{"compound": "hydroxylated α-cristobalite SiO2(101) (single silanols, 4.9 OH/nm²)", "system": "band of the O-C stretch of CH3 bonded to O (the lower in wavenumber of 2 such; one mode per cell) at the reacting site after the step O-Hf(OMe)3* + H2O → O-Hf(OH)(OMe)2* + MeOH (earlier: Hf(OMe)4 monomer binds at O-H and loses OMe as MeOH), 1.6 nm² cell", "method": "DFT (PBEsol)", "remark": "not checked against measurements; the product may have lower forms; rough, from few k-points", "infrared intensity (per cell, summed over both in-plane directions) [km/mol]": 260}